First-principles data

With r²SCAN, we obtain for the (010) surface of ZrTaC2 [Pmmn] (6.8 Å film) a workfunction of 3.36 eV. Calculations on a (010)-cut slab of LaIrAl (roughly 8 angstroms thick, using the ordered phase's crystallographic axes, outermost aluminum atoms replaced by antimony) with MS0 yield a workfunction of 3.37 eV. With HSE12s, we obtain for BiSb₃Te₆(100) [Imm2] (8.7 Å thin film) a workfunction of 4.41 eV. With r²SCAN, we obtain for SrAu₆Ge(11-20) [R-3m] (6.9 Å thin film) a workfunction of 4.67 eV. With HSE, we obtain for FeIrCo₄(110) [Pmmm] (8.2 Å thin film) (remark: not the ground state; doubtful) a workfunction of 4.81 eV. With HSE12, we obtain for BaLa₂Se₃(10-10) [P-3m1] (7.5 Å thin film) a workfunction of 3.36 eV. Calculations on CsCl-type SmRh(110) (4.8 Å thin film) with PBEsol+SOC yield a workfunction of 2.94 eV. With r2SCAN+SOC, we obtain for the (100) surface of CaTi2Ga4 [I4/mmm] (10.2 Å film) a workfunction of 4.50 eV.